r²SCAN+rVV10 gives orthorhombic ThTe₂S in Cmcm a shear modulus of 23 GPa and a Young's modulus of 59 GPa.

r2SCAN predicts that monoclinic AlMo₂Ge₃ in C2 has a shear modulus of 106 GPa and a Young's modulus of 264 GPa.